DFT results

We ran PET-OMAD-S (machine-learned potential) on the (110) cubic dimagnesium silicide surface (9.0 Å film) and found that its γ_surf is 0.87 J/m².
We ran MACE-MPA-0 (machine-learned potential) on the (0001) surface of β-Si3N4 (P63/m) (5.9 Å film) and found that its γ_surf is 2.60 J/m². In experiments on Si3N4 (phase not stated), the mean surface energy is 1.8 J/m² (powder, clean, not oxidised).
When the (001) 2-manganese tetraphosphide surface (P1̄) (9.8 Å film) is calculated with GGA-PBE (remark: doubtful), the γ_surf is 1.72 J/m².
We ran MACE-MPA-0+D3(BJ) (machine-learned potential) on the (110) surface of TiSnS4 (Imma) (5.1 Å film) and found that its γ_surf is 0.55 J/m².
We ran LDA on the (010) TiSi2-type titanium digermanide surface (8.5 Å film) (remark: doubtful: it includes the strain energy of another functional's geometry) and found that its γ_surf is 1.60 J/m².
We ran PET-MAD-S 1.6 (machine-learned potential) on the (101̄0) RbZnBr₃ surface (P6₃/mmc) (6.4 Å film) and found that its γ_surf is 0.12 J/m².
When the (112̄0) PdAu surface (R3̄m) (4.3 Å film) is calculated with EAM (force field), the γ_surf is 1.47 J/m².
When the (110) Li₂AuGa surface (F4̄3m) (4.4 Å film) is calculated with WC (remark: doubtful: it includes the strain energy of another functional's geometry), the γ_surf is 0.92 J/m².